First-principles data

| Crystal | Symmetry | System | Theory | Remark | Result |
|---|---|---|---|---|---|
| Ga2Al2B3Sb7 | R3m | - | DFT (LDA) | doubtful: it includes the strain energy of another functional's geometry | E_form 0.24 eV per atom |
| Hg2Cu2S3Te | Cm | - | DFT (LDA) | doubtful: it includes the strain energy of another functional's geometry | E_form -0.17 eV per atom |
| SrMg2AlGe | I4mm | - | PET-MAD-S 1.6 (machine-learned potential) | - | V/N 24.4 A^3/atom |
| BaLa2Nb2O9 | I4/mmm | - | MACE-MPA-0+D3(BJ) (machine-learned potential) | - | elastic stiffness coefficient c11 294.1 GPa; elastic stiffness coefficient c12 72.37 GPa; elastic stiffness coefficient c13 78.56 GPa; elastic stiffness coefficient c33 128.0 GPa; elastic stiffness coefficient c44 -49.98 GPa |
| CuMoFe2Pt4 | P4/mmm | - | TM | - | average DOS within approximately ±0.2 eV of the Fermi level 0.592 states/eV per atom; spin polarization near the Fermi level -14.14 %; maximum local spin moment 2.989 Bohr magnetons |
| TiZnGa2 | P4/mmm | - | WC | - | calculated electronic band gap 0.00 eV |
| ZrV2Te4 | Cm | - | MVS | - | magnetic moment per atom 0.00 μB per atom |
| CB4Cl6O | R3m | - | rev-vdW-DF2 | doubtful: the result may have an error that comes from the set-up or the analysis | hole effective mass m_h* harmonically averaged over directions 5.238 mₑ |
| NbW2Pt2Al4 | C222 | under an applied pressure of 4 GPa | OFR2 | - | calculated electronic band gap 0.00 eV |
| Ca2In | Cmcm | under an applied pressure of 1.5 GPa | DFT (r2SCAN) | doubtful: the cells may differ in a second way, such as a distortion that only some of them made, so their differences needn't come from the stated change | (V − V_0)/V_0 -7.431 % |
| Tl2NiCl5 | I4mm | - | hybrid DFT (HSE06) | - | E_form -0.94 eV per atom |
| Na4Co3IrTe8 | R-3m | - | DFT (r2SCAN) | - | average DOS within approximately ±0.4 eV of the Fermi level 0.256 states/eV per atom |